When MgV2F6 (P-31m) is calculated with r2SCAN+U, the magnetic moment per atom is 0.00 μB/atom.
When Tl2Hg3Te4 (C2/c) is calculated with PBE, the magnetic moment per atom is 0.00 μB/atom.
We ran r2SCAN on Mg<sub>2</sub>NiZn (C2/m) and found that its magnetic moment per atom is 0.00 μB/atom.
When Ga<sub>2</sub>Cr<sub>3</sub>O<sub>8</sub> (C2/m) is calculated with r2SCAN+U (remark: the magnetic order is undecided), the magnetic moment per atom is 0.62 μB/atom.
We ran r2SCAN on Cs<sub>2</sub>NiF<sub>6</sub> (cesium hexafluoronickelate(IV)) (Fm-3m) and found that its magnetic moment per atom is 0.00 μB/atom.
We ran r2SCAN+rVV10 on Pb<sub>3</sub>(CO<sub>3</sub>)<sub>2</sub>F<sub>2</sub> (C2) and found that its magnetic moment per atom is 0.00 μB/atom.
When RbNiCrCl<sub>6</sub> (R3) is calculated with r2SCAN+rVV10, the magnetic moment per atom is 0.56 μB/atom.
We ran r2SCAN on Sr<sub>2</sub>IrO<sub>4</sub> (distrontium iridium tetroxide) (I4/mmm) and found that its magnetic moment per atom is 0.13 μB/atom. In experiments on Sr2IrO4 (I41/acd), the saturation moment per atom is 0.02 μB (weak ferromagnetic net moment from canted spins).
We ran r2SCAN on HfPtBe (Pnma) and found that its magnetic moment per atom is 0.00 μB/atom.
We ran PBE on FeTa<sub>2</sub>O<sub>6</sub> (iron(II) tantalate) (P4<sub>2</sub>/mnm) and found that its magnetic moment per atom is 0.00 μB/atom.
When GeReF<sub>8</sub> (Amm2) is calculated with r2SCAN+rVV10, the magnetic moment per atom is 0.00 μB/atom.
We ran r2SCAN on TaIrP (Pnma) and found that its magnetic moment per atom is 0.00 μB/atom.
We ran r2SCAN on KCr<sub>3</sub>O<sub>8</sub> (C2/m) and found that its magnetic moment per atom is 0.00 μB/atom.
We ran r2SCAN+rVV10 on Sr<sub>5</sub>Cu<sub>2</sub>F<sub>12</sub> (P4/mmm) and found that its magnetic moment per atom is 0.00 μB/atom.
When W<sub>3</sub>Os (Pm-3n) is calculated with PBE, the magnetic moment per atom is 0.00 μB/atom.
We ran r2SCAN on A15 Ti3Ir (Pm-3n) and found that its magnetic moment per atom is 0.09 μB/atom.
When Rb<sub>2</sub>VF<sub>5</sub> (P4/mmm) is calculated with r2SCAN+U, the magnetic moment per atom is 0.00 μB/atom.
When ordered Hg<sub>0.25</sub>Cd<sub>0.75</sub>O (C2) is calculated with r2SCAN, the magnetic moment per atom is 0.00 μB/atom.
When Mn<sub>3</sub>O<sub>4</sub> (trimanganese tetraoxide) (I4<sub>1</sub>/a) is calculated with PBE, the magnetic moment per atom is 0.43 μB/atom. When Mn3O4 (I41/amd) is measured, the saturation moment per atom is 0.267 μB (in a field of 10 kOe).
We ran r2SCAN on Cs<sub>3</sub>Fe<sub>4</sub>(PO<sub>4</sub>)<sub>4</sub> (Pm) (remark: the magnetic order is undecided) and found that its magnetic moment per atom is 0.31 μB/atom.
When Ga<sub>2</sub>IrO<sub>6</sub> (P4<sub>2</sub>/mnm) is calculated with r2SCAN, the magnetic moment per atom is 0.00 μB/atom.
When NaBaAu2Sb2 (P-3m1) is calculated with r2SCAN+rVV10, the magnetic moment per atom is 0.00 μB/atom.
We ran r2SCAN+rVV10 on Cs3Fe3O4F4 (P-4) (remark: the magnetic order is undecided) and found that its magnetic moment per atom is 0.36 μB/atom.
When SnAs2S (R3m) is calculated with r2SCAN+rVV10, the magnetic moment per atom is 0.00 μB/atom.